Simulation summary

When rhombohedral ErAl3Ge3 (No. 148) is calculated with Boltzmann equation in the hybrid HSE06 (remark: without scattering by electrons; metallic, and in good metals electrons carry most of the heat; the lattice part leaves out scattering by electrons, so may be too high), the lattice thermal conductivity anisotropy κ_max/κ_min at room temperature (HSE06) is 1.18, the HSE06 lattice thermal conductivity along the least conductive direction at room temperature is 3.92 W/mK and the average lattice thermal conductivity at room temperature from the Boltzmann transport equation (HSE06) is 4.39 W/mK.
When monoclinic Y2VO5 (No. 15) is calculated with Boltzmann equation in the hybrid HSE06 (remark: without scattering by spins), the lattice thermal conductivity anisotropy κ_max/κ_min at room temperature (HSE06) is 1.25, the HSE06 lattice thermal conductivity along the least conductive direction at room temperature is 2.44 W/mK and the average lattice thermal conductivity at room temperature from the Boltzmann transport equation (HSE06) is 2.72 W/mK.
When monoclinic Ca2Mn3O8 (No. 12) is calculated with Boltzmann equation in the hybrid HSE06 (remark: without scattering by spins), the lattice thermal conductivity anisotropy κ_max/κ_min at room temperature (HSE06) is 1.76, the HSE06 lattice thermal conductivity along the least conductive direction at room temperature is 12.01 W/mK and the average lattice thermal conductivity at room temperature from the Boltzmann transport equation (HSE06) is 17.07 W/mK.
When La4MgMo2O12 (P-1) is calculated with Boltzmann equation in the hybrid HSE06 (remark: without scattering by spins), the lattice thermal conductivity anisotropy κ_max/κ_min at room temperature (HSE06) is 1.3, the HSE06 lattice thermal conductivity along the least conductive direction at room temperature is 1.82 W/mK and the average lattice thermal conductivity at room temperature from the Boltzmann transport equation (HSE06) is 2.17 W/mK.